Computed values

According to DFT (PBE), a neutral H interstitial in Pd (Fm-3m) (27-atom cell) (remark: doubtful) has a density of states within about 0.4 eV of the Fermi level of 1.473 states/eV per atom. According to DFT (PBEsol), K2WBr6 (Fm-3m) (remark: doubtful) has a density of states within about 0.4 eV of the Fermi level of 0.732 states/eV per atom.